DFT results

(10-10) hexagonal Ca3PtAl3Sn2 surface (P-62m, no. 189), 6.3 Å slab
functional: r2SCAN+SOC
E_vac − E_F: 3.56 eV